We ran LDA on Y3Ca5S8 (R-3m) and found that its DOS within ~0.4 eV of E_F is 0.275 states/eV per atom.